amorphous SiO₂ surface with an OH density of 4.1 nm⁻², reaction O-[C4H12NSi]* + HfCl4 → O-HfCl3* + [C4H12NSi]Cl at a full inhibitor layer of bis(dimethylamino)dimethylsilane (bound by SiMe2(NMe2)2 + H* → SiC4H12N* + C2H7N; 2.1 per nm²), supercell area 1.45 nm², p_gas = 10 Pa; transition-state theory on r2SCAN+rVV10 (remark: not checked against measurements; from a constrained structure, not a true saddle; one patch of a glass that a learned potential made; other bonds change too; the slab has a lower form; with estimated vibrations); base-10 logarithm of the per-site net rate in s⁻¹ at 350 °C, assuming no competing reactions: -2.5
bare Cu(111), reaction [C4H9S]* + Ru(EtCp)(NC4H4) → EtCp* + [C4H9S]Ru(NC4H4) (Ru(EtCp)(NC4H4) = (ethylcyclopentadienyl)(pyrrolyl)ruthenium) at a full inhibitor layer of butanethiol (bound by BuSH → C4H9S* + ½ H2; 6.1 per nm²), less one molecule per cell,, 1.48 nm² cell, gas at 10 Pa; transition-state theory on optB88-vdW//r2SCAN+rVV10 (remark: not checked against measurements; an inhibitor lifts off the surface, over an unknown barrier; an unconfirmed saddle; includes a rearrangement of the surface; the top may be a constrained point on the way into the layer; with estimated vibrations); base-10 logarithm of the per-site net rate in s⁻¹ at 150 °C, assuming no competing reactions: -27.2; base-10 logarithm of the per-site net rate in s⁻¹ at 250 °C, assuming no competing reactions: -21.1; base-10 logarithm of the per-site net rate in s⁻¹ at 350 °C, assuming no competing reactions: -17.1
native oxide of Co metal (wurtzite CoO(0001) model, 5.7 bridging OH groups per nm²), reaction MoCl5 → MoCl4* + Cl* at a full inhibitor layer of 3-hexyne (bound by hexyne + H* → C6H11*; 2.8 per nm²), less one molecule per cell,, supercell area 1.40 nm², p_gas = 10 Pa; transition-state theory on HSE06-D3(BJ)//r2SCAN+rVV10 (remark: not checked against measurements; a surface atom is drawn up, over an unknown barrier; the product can fall back, so it assumes a further step that takes 1 s; with estimated vibrations); base-10 logarithm of the per-site net rate in s⁻¹ at 250 °C, assuming no competing reactions: 4.1; base-10 logarithm of the per-site net rate in s⁻¹ at 400 °C, assuming no competing reactions: 4.1; base-10 logarithm of the per-site net rate in s⁻¹ at 550 °C, assuming no competing reactions: 4.0
clean TiN(100), reaction Hf(MeCp)2Me2 → Hf(MeCp)2Me* + Me* (Hf(MeCp)2Me2 = dimethylbis(methylcyclopentadienyl)hafnium), supercell area 1.78 nm², p_gas = 10 Pa; transition-state theory on optB88-vdW//r2SCAN+rVV10 (remark: r2SCAN+rVV10 missed its lab check on sticking probabilities; from a constrained structure, not a true saddle; its electronic state is in doubt; the product can fall back, so it assumes a further step that takes 1 s; with estimated vibrations); base-10 logarithm of the per-site net rate in s⁻¹ at 150 °C, assuming no competing reactions: -6.3; base-10 logarithm of the per-site net rate in s⁻¹ at 250 °C, assuming no competing reactions: -8.0; base-10 logarithm of the per-site net rate in s⁻¹ at 350 °C, assuming no competing reactions: -9.2; base-10 logarithm of the per-site net rate in s⁻¹ at 450 °C, assuming no competing reactions: -10.1
hydrogen-terminated 4H-SiC(0001) surface with one H bonded to each topmost Si, reaction Si-H* + HfCp(NMe2)3 → Si-Hf(C5H5)(NMe2)2* + HNMe2 (HfCp(NMe2)3 = (cyclopentadienyl)tris(dimethylamido)hafnium), supercell area 0.98 nm², p_gas = 10 Pa; transition-state theory on r2SCAN+rVV10 (remark: this method missed its lab check on sticking probabilities; from a constrained structure, not a true saddle; on the hexagonally stacked one of this polytype's two terraces; with estimated vibrations); base-10 logarithm of the per-site net rate in s⁻¹ at 150 °C, assuming no competing reactions: -20.1; base-10 logarithm of the per-site net rate in s⁻¹ at 250 °C, assuming no competing reactions: -17.1; base-10 logarithm of the per-site net rate in s⁻¹ at 350 °C, assuming no competing reactions: -15.0; base-10 logarithm of the per-site net rate in s⁻¹ at 450 °C, assuming no competing reactions: -13.5
bare W(110) surface, reaction [C6H5N]H* + Hf(NEtMe)4 → [C6H5N]Hf(NEtMe)3* + HNEtMe (Hf(NEtMe)4 = tetrakis(ethylmethylamido)hafnium) at a full inhibitor layer of aniline (bound by aniline → C6H6N* + ½ H2; 2.7 per nm²), supercell area 1.48 nm², p_gas = 10 Pa; transition-state theory on r2SCAN+rVV10 (remark: not checked against measurements; with estimated vibrations); base-10 logarithm of the per-site net rate in s⁻¹ at 150 °C, assuming no competing reactions: -3.3; base-10 logarithm of the per-site net rate in s⁻¹ at 250 °C, assuming no competing reactions: -4.0; base-10 logarithm of the per-site net rate in s⁻¹ at 350 °C, assuming no competing reactions: -4.5
NH₂/NH-terminated amorphous Si₃N₄ (4.3 NH₂/nm², 4.3 NH/nm²), reaction N-H* + Hf(NMe2)4 → N-Hf(NMe2)3* + HNMe2 (Hf(NMe2)4 = tetrakis(dimethylamido)hafnium) at a full inhibitor layer of 1,2-ethanedithiol (bound by ethanedithiol + NH2* → C2H5S2* + NH3; 3.4 per nm²), supercell area 1.16 nm², p_gas = 10 Pa; transition-state theory on HSE06-D3(BJ)//r2SCAN+rVV10 (remark: not checked against measurements; an unconfirmed saddle; its edge-sharing tetrahedra may be unusually reactive; one patch of a glass that a learned potential made; the reference layer relaxed to a lower form; the separated products may be too high; the slab has a lower form; with estimated vibrations); base-10 logarithm of the per-site net rate in s⁻¹ at 150 °C, assuming no competing reactions: -22.6; base-10 logarithm of the per-site net rate in s⁻¹ at 250 °C, assuming no competing reactions: -19.6; base-10 logarithm of the per-site net rate in s⁻¹ at 350 °C, assuming no competing reactions: -17.5
H/Si(110) (1 H on each first-layer Si), reaction Si-H* + Ru(dmbd)(CO)3 → Si-Ru(CO)3(dmbd·H)* (Ru(dmbd)(CO)3 = tricarbonyl(2,3-dimethylbutadiene)ruthenium), supercell area 1.25 nm², p_gas = 10 Pa; transition-state theory on ωB97M-V//r2SCAN+rVV10 (remark: r2SCAN+rVV10 missed its lab check on sticking probabilities; the product can fall back, so it assumes a further step that takes 1 s; with estimated vibrations); base-10 logarithm of the per-site net rate in s⁻¹ at 150 °C, assuming no competing reactions: -17.2; base-10 logarithm of the per-site net rate in s⁻¹ at 250 °C, assuming no competing reactions: -16.5; base-10 logarithm of the per-site net rate in s⁻¹ at 350 °C, assuming no competing reactions: -16.0; base-10 logarithm of the per-site net rate in s⁻¹ at 450 °C, assuming no competing reactions: -15.7